tetragonal K₂CsI₃ [I4/mmm] by r2SCAN -> G_Hill 5.36 GPa, Young's modulus (Voigt–Reuss–Hill average) 13.83 GPa, single-crystal elastic constant C11 17.65 GPa, single-crystal elastic constant C12 12.07 GPa, single-crystal elastic constant C13 2.96 GPa, single-crystal elastic constant C33 27.05 GPa
rhombohedral Ta₃C₂ [R3̄c] by PET-OMat-S (machine-learned potential) -> G_Hill 128.4 GPa, Young's modulus (Voigt–Reuss–Hill average) 333.1 GPa, single-crystal elastic constant C11 424.6 GPa, single-crystal elastic constant C12 179.1 GPa, single-crystal elastic constant C13 203.2 GPa, single-crystal elastic constant C33 444.8 GPa